First-principles data

When PtPd₅Mn₂ [Pbam, No. 55] is calculated with r²SCAN, the product of resistivity and electron mean free path along the least favourable axis is 9.40 ×10⁻¹⁶ Ω m² and the transport spin polarization P_t is 24 %. When In₂Zr [Cmmm, No. 65] is calculated with r²SCAN, the product of resistivity and electron mean free path along the least favourable axis is 33.7 ×10⁻¹⁶ Ω m². When Au₆PdHf₂ [C2/m, No. 12] is calculated with r²SCAN, the product of resistivity and electron mean free path along the least favourable axis is 32.8 ×10⁻¹⁶ Ω m². We ran r²SCAN on Au₃Pd₃Hf₂ [R32, No. 155] and found that its product of resistivity and electron mean free path along the least favourable axis is 16.8 ×10⁻¹⁶ Ω m². When Pd3Te2 [R32] is calculated with r²SCAN, the product of resistivity and electron mean free path along the least favourable axis is 22.7 ×10⁻¹⁶ Ω m². When Ni₈Mg₂YLa [R3m, No. 160] is calculated with r²SCAN, the product of resistivity and electron mean free path along the least favourable axis is 18.8 ×10⁻¹⁶ Ω m² and the transport spin polarization P_t is -18 %. When CrV [Imma, No. 74] is calculated with r²SCAN, the product of resistivity and electron mean free path along the least favourable axis is 10.9 ×10⁻¹⁶ Ω m². When AuPd₅Ti₆ [Immm, No. 71] is calculated with r²SCAN, the product of resistivity and electron mean free path along the least favourable axis is 11.6 ×10⁻¹⁶ Ω m². When Co₄SrGe₆ [I-42m, No. 121] is calculated with r²SCAN, the product of resistivity and electron mean free path along the least favourable axis is 61.3 ×10⁻¹⁶ Ω m². We ran r2SCAN+rVV10 on Sn₂MgAgTe₄ [P2/m, No. 10] and found that its product of resistivity and electron mean free path along the least favourable axis is 46.6 ×10⁻¹⁶ Ω m². We ran r²SCAN on In₅Pd₁₃ [C2/m, No. 12] and found that its product of resistivity and electron mean free path along the least favourable axis is 27.3 ×10⁻¹⁶ Ω m². We ran r²SCAN on CaAu4Si2 [Cmmm] and found that its product of resistivity and electron mean free path along the least favourable axis is 12.4 ×10⁻¹⁶ Ω m². We ran r²SCAN on W₃B [Cmcm, No. 63] and found that its product of resistivity and electron mean free path along the least favourable axis is 16.1 ×10⁻¹⁶ Ω m². When PtAgAu14 [Amm2] is calculated with r²SCAN, the product of resistivity and electron mean free path along the least favourable axis is 13.4 ×10⁻¹⁶ Ω m². When ZnAg₂Ba [R-3m, No. 166] is calculated with r²SCAN, the product of resistivity and electron mean free path along the least favourable axis is 29.2 ×10⁻¹⁶ Ω m². We ran r²SCAN on IrCoSi [P4/nmm, No. 129] and found that its product of resistivity and electron mean free path along the least favourable axis is 19.8 ×10⁻¹⁶ Ω m² and its transport spin polarization P_t is 45 %. When AuRh₃La₆ [P2₁/m, No. 11] is calculated with r²SCAN, the product of resistivity and electron mean free path along the least favourable axis is 56.5 ×10⁻¹⁶ Ω m². We ran r²SCAN on Rh₆B₃As [P2₁/m, No. 11] and found that its product of resistivity and electron mean free path along the least favourable axis is 69.4 ×10⁻¹⁶ Ω m². When GaNiLa₂Si₂ [Imm2, No. 44] is calculated with r²SCAN, the product of resistivity and electron mean free path along the least favourable axis is 33.3 ×10⁻¹⁶ Ω m². We ran r²SCAN on Cu2AuSiSe4 [I-42m] and found that its product of resistivity and electron mean free path along the least favourable axis is 32.1 ×10⁻¹⁶ Ω m². When Ga₂RuY₂ [C2/m, No. 12] is calculated with r²SCAN, the product of resistivity and electron mean free path along the least favourable axis is 28.4 ×10⁻¹⁶ Ω m². When InTi₄C₂S [P-6m2, No. 187] is calculated with r²SCAN, the product of resistivity and electron mean free path along the least favourable axis is 53.9 ×10⁻¹⁶ Ω m². When LaYPt2 [Amm2] is calculated with r²SCAN, the product of resistivity and electron mean free path along the least favourable axis is 20.9 ×10⁻¹⁶ Ω m². We ran r²SCAN on InZn₃Ag₃ [P6₃/m, No. 176] and found that its product of resistivity and electron mean free path along the least favourable axis is 12.1 ×10⁻¹⁶ Ω m².